First-principles data

[PET-OMat-S (machine-learned potential)] TaNb₃Se₃S₃ (Pm): Hill-averaged shear modulus GH = 38.74 GPa, Young's modulus (Voigt–Reuss–Hill average) = 99.27 GPa, maximum phonon frequency at Γ (simulation cell) = 381.3 cm-1, mixing energy relative to Nb₄Se₃S₃ and Ta₄Se₃S₃ in the Pm structure = -5.270 meV atom⁻¹, Poisson's ratio (Voigt–Reuss–Hill average) = 0.281, aggregate compressional wave velocity VP = 4.351 km s⁻¹
[SevenNet-l3i5 (machine-learned potential)] MgCdCu₃Ga (P6₃mc): Hill-averaged shear modulus GH = 25.07 GPa, Young's modulus (Voigt–Reuss–Hill average) = 69.24 GPa, maximum phonon frequency at Γ (simulation cell) = 272.1 cm-1, mixing energy relative to Mg₂Cu₃Ga and Cd₂Cu₃Ga in the P63/mmc structure = -13.80 meV atom⁻¹, Poisson's ratio (Voigt–Reuss–Hill average) = 0.381, aggregate compressional wave velocity VP = 4.229 km s⁻¹
[MACE-MPA-0 (machine-learned potential)] CaRhSi (P4/nmm): Hill-averaged shear modulus GH = 41.15 GPa, Young's modulus (Voigt–Reuss–Hill average) = 104.7 GPa, single-crystal elastic constant C11 = 149.2 GPa, single-crystal elastic constant C12 = 56.08 GPa, single-crystal elastic constant C13 = 53.15 GPa, single-crystal elastic constant C33 = 88.61 GPa
[DFT (PBEsol)] CaC2N2S2 (C2/c): Hill-averaged shear modulus GH = 18.27 GPa, Young's modulus (Voigt–Reuss–Hill average) = 46.01 GPa, Poisson's ratio (Voigt–Reuss–Hill average) = 0.259, aggregate compressional wave velocity VP = 5.032 km s⁻¹, aggregate shear-wave velocity VS = 2.870 km s⁻¹, Debye temperature (elastic) = 371.5 K
[PET-OMat-S (machine-learned potential)] Ca₄FeMn₂C₅ (C2/m): Hill-averaged shear modulus GH = 32.45 GPa, Young's modulus (Voigt–Reuss–Hill average) = 83.96 GPa, maximum phonon frequency at Γ (simulation cell) = 1544 cm-1, Poisson's ratio (Voigt–Reuss–Hill average) = 0.294, aggregate compressional wave velocity VP = 5.851 km s⁻¹, aggregate shear-wave velocity VS = 3.162 km s⁻¹
[PET-OMAD-S (machine-learned potential)] TaRu₃Ge₂ (P4/mmm): Hill-averaged shear modulus GH = 90.65 GPa, Young's modulus (Voigt–Reuss–Hill average) = 241.3 GPa, single-crystal elastic constant C11 = 384.6 GPa, single-crystal elastic constant C12 = 137.3 GPa, single-crystal elastic constant C13 = 190.1 GPa, single-crystal elastic constant C33 = 340.9 GPa
[EAM (force field)] Ag₇Cu₃ (P4/mmm): Hill-averaged shear modulus GH = 30.74 GPa, Young's modulus (Voigt–Reuss–Hill average) = 84.54 GPa, single-crystal elastic constant C11 = 151.3 GPa, single-crystal elastic constant C12 = 77.92 GPa, single-crystal elastic constant C13 = 107.3 GPa, single-crystal elastic constant C33 = 127.4 GPa
[PET-OMAD-S (machine-learned potential)] ZnCdHg₄Se₂Te₄ (C2) (remark: doubtful: it relaxed to a cell whose proportions differ from the given one's by over 8%): Hill-averaged shear modulus GH = 13.76 GPa, Young's modulus (Voigt–Reuss–Hill average) = 35.62 GPa, maximum phonon frequency at Γ (simulation cell) = 204.0 cm-1, mixing energy relative to CdHg₂SeTe₂ and ZnHg₂SeTe₂ in the C2 structure = 1.107 meV atom⁻¹, Poisson's ratio (Voigt–Reuss–Hill average) = 0.295, aggregate compressional wave velocity VP = 2.406 km s⁻¹
[PET-OMAD-S (machine-learned potential)] WGe₂ (tungsten digermanide) (P6₂22): Hill-averaged shear modulus GH = 109.7 GPa, Young's modulus (Voigt–Reuss–Hill average) = 275.4 GPa, single-crystal elastic constant C11 = 327.4 GPa, single-crystal elastic constant C12 = 87.80 GPa, single-crystal elastic constant C13 = 131.4 GPa, single-crystal elastic constant C33 = 336.5 GPa
[HSE06 hybrid DFT] Cs₄MgP₂ (R-3m): Hill-averaged shear modulus GH = 5.27 GPa, Young's modulus (Voigt–Reuss–Hill average) = 13.86 GPa, single-crystal elastic constant C11 = 20.96 GPa, single-crystal elastic constant C12 = 8.45 GPa, single-crystal elastic constant C13 = 6.10 GPa, single-crystal elastic constant C33 = 29.83 GPa
[DFT (PBEsol)] BeTlCl₃ (C2/m): Hill-averaged shear modulus GH = 6.10 GPa, Young's modulus (Voigt–Reuss–Hill average) = 15.82 GPa, Poisson's ratio (Voigt–Reuss–Hill average) = 0.297, aggregate compressional wave velocity VP = 2.205 km s⁻¹, aggregate shear-wave velocity VS = 1.185 km s⁻¹
[DFT (PBEsol)] Tl₅BiSe₄ (C2/m): Hill-averaged shear modulus GH = 10.80 GPa, Young's modulus (Voigt–Reuss–Hill average) = 27.97 GPa, Poisson's ratio (Voigt–Reuss–Hill average) = 0.295, aggregate compressional wave velocity VP = 2.086 km s⁻¹, aggregate shear-wave velocity VS = 1.125 km s⁻¹, Debye temperature (elastic) = 120.2 K
[PET-MAD-S 1.6 (machine-learned potential)] Mg₃Zn₄Cd₂Se₉ (Cm): Hill-averaged shear modulus GH = 21.37 GPa, Young's modulus (Voigt–Reuss–Hill average) = 56.49 GPa, maximum phonon frequency at Γ (simulation cell) = 308.7 cm-1, mixing energy relative to MgCd₂Se₃ and MgZn₂Se₃ in the P3m1 structure = -0.172 meV atom⁻¹, Poisson's ratio (Voigt–Reuss–Hill average) = 0.322, aggregate compressional wave velocity VP = 4.179 km s⁻¹
[PET-OMat-S (machine-learned potential)] CoPdNi2 (I-4m2): Hill-averaged shear modulus GH = 80.46 GPa, Young's modulus (Voigt–Reuss–Hill average) = 208.8 GPa, single-crystal elastic constant C11 = 235.7 GPa, single-crystal elastic constant C12 = 143.2 GPa, single-crystal elastic constant C13 = 136.5 GPa, single-crystal elastic constant C33 = 244.8 GPa
[SevenNet-0 (machine-learned potential)] Pd₁₀CdNi (C2/m): Hill-averaged shear modulus GH = 30.10 GPa, Young's modulus (Voigt–Reuss–Hill average) = 84.91 GPa, maximum phonon frequency at Γ (simulation cell) = 181.8 cm-1, mixing energy relative to Pd₅Ni and Pd₅Cd in the C2/m structure = 9.603 meV atom⁻¹, Poisson's ratio (Voigt–Reuss–Hill average) = 0.410, aggregate compressional wave velocity VP = 4.240 km s⁻¹
[DFT (PBEsol)] BaH₂TeO₂F₄ (Pmn2₁): Hill-averaged shear modulus GH = 18.39 GPa, Young's modulus (Voigt–Reuss–Hill average) = 48.05 GPa, Poisson's ratio (Voigt–Reuss–Hill average) = 0.306, aggregate compressional wave velocity VP = 3.748 km s⁻¹, aggregate shear-wave velocity VS = 1.980 km s⁻¹
[DFT (PBEsol)] Li₂BaCaP₂ (C2/m): Hill-averaged shear modulus GH = 35.49 GPa, Young's modulus (Voigt–Reuss–Hill average) = 85.49 GPa, Poisson's ratio (Voigt–Reuss–Hill average) = 0.204, aggregate compressional wave velocity VP = 5.393 km s⁻¹, aggregate shear-wave velocity VS = 3.288 km s⁻¹, Debye temperature (elastic) = 389.7 K
[PET-OMAD-S (machine-learned potential)] SrLaAg₂Ge₂ (P-3m1) (remark: doubtful: it relaxed to a cell whose proportions differ from the given one's by over 8%): Hill-averaged shear modulus GH = 33.05 GPa, Young's modulus (Voigt–Reuss–Hill average) = 83.29 GPa, single-crystal elastic constant C11 = 132.2 GPa, single-crystal elastic constant C12 = 43.74 GPa, single-crystal elastic constant C13 = 34.00 GPa, single-crystal elastic constant C33 = 66.04 GPa
[PET-OMAD-S (machine-learned potential)] Sc₂BiSbS₄ (C2): Hill-averaged shear modulus GH = 17.88 GPa, Young's modulus (Voigt–Reuss–Hill average) = 48.99 GPa, maximum phonon frequency at Γ (simulation cell) = 352.2 cm-1, Poisson's ratio (Voigt–Reuss–Hill average) = 0.370, aggregate compressional wave velocity VP = 4.217 km s⁻¹, aggregate shear-wave velocity VS = 1.915 km s⁻¹
[PET-OMat-S (machine-learned potential)] Rb4PtAs2 (R-3m): Hill-averaged shear modulus GH = 6.08 GPa, Young's modulus (Voigt–Reuss–Hill average) = 15.90 GPa, single-crystal elastic constant C11 = 23.50 GPa, single-crystal elastic constant C12 = 10.46 GPa, single-crystal elastic constant C13 = 7.43 GPa, single-crystal elastic constant C33 = 26.92 GPa
[PET-OMat-S (machine-learned potential)] V₄InC₂As (P-6m2): Hill-averaged shear modulus GH = 106.3 GPa, Young's modulus (Voigt–Reuss–Hill average) = 261.2 GPa, single-crystal elastic constant C11 = 283.8 GPa, single-crystal elastic constant C12 = 88.01 GPa, single-crystal elastic constant C13 = 101.7 GPa, single-crystal elastic constant C33 = 295.8 GPa
[PET-OMat-S (machine-learned potential)] HfFeIrGa (F-43m): Hill-averaged shear modulus GH = 87.69 GPa, Young's modulus (Voigt–Reuss–Hill average) = 228.1 GPa, single-crystal elastic constant C11 = 300.0 GPa, single-crystal elastic constant C12 = 135.7 GPa, single-crystal elastic constant C44 = 91.59 GPa, Poisson's ratio (Voigt–Reuss–Hill average) = 0.300
[HSE06 hybrid DFT] NaNbRhIn (F-43m): Hill-averaged shear modulus GH = 55.90 GPa, Young's modulus (Voigt–Reuss–Hill average) = 147.4 GPa, single-crystal elastic constant C11 = 191.1 GPa, single-crystal elastic constant C12 = 107.2 GPa, single-crystal elastic constant C44 = 67.76 GPa, Poisson's ratio (Voigt–Reuss–Hill average) = 0.318
[PET-OMat-S (machine-learned potential)] CaPt₂AlGe (P4/nmm): Hill-averaged shear modulus GH = 28.09 GPa, Young's modulus (Voigt–Reuss–Hill average) = 77.36 GPa, single-crystal elastic constant C11 = 127.0 GPa, single-crystal elastic constant C12 = 76.01 GPa, single-crystal elastic constant C13 = 99.64 GPa, single-crystal elastic constant C33 = 173.4 GPa